Simulation summary

Compound; System; Theory; Remark; Result
clean (111) surface of copper; "surface Cu atom (bonded to 9 Cu, and to C of the adsorbate; level with the adsorbate-free surface's top heavy atom; one of 3 alike) beside intact adsorbed C2H5, θ = 1.14 nm⁻²"; r2SCAN on r2SCAN+rVV10 geometries; -; "Q_Bader of Cu (ground state) 0.12 e; Cu Bader charge (core-hole state, incl. hole charge) 0.61 e; full span of initial-state Cu 2p3/2 XPS shifts within the set of like atoms (highest − lowest) 0.06 eV"
Cu2O(111) (clean surface); "surface Cu atom (bonded to O, and to O of the adsorbate; 0.6 Å below the adsorbate-free surface's top heavy atom) beside intact adsorbed HCOOH, θ = 0.81 nm⁻²"; r2SCAN on r2SCAN+rVV10 geometries; "another termination may be more stable; the surface is metastable, as it has a lower form; partly dissociated, with a bond stretched by over 18%; includes a rearrangement of the slab"; "Q_Bader of Cu (ground state) 0.58 e; Cu Bader charge (core-hole state, incl. hole charge) 1.15 e"